First-principles data

formula  symmetry  theory  remark  result
Ca2Hg3Si  R-3m  PBE+D3(BJ)  doubtful: the k-mesh, or the interpolation on it, may be too coarse  density of states within about 0.2 eV of the Fermi level 0.501 states/eV per atom
Li4CoAuIn2  R3m  PBE  -  density of states within about 0.2 eV of the Fermi level 0.557 states/eV per atom; spin polarisation near the Fermi level -29.19 %; largest spin moment on one atom 0.717 μB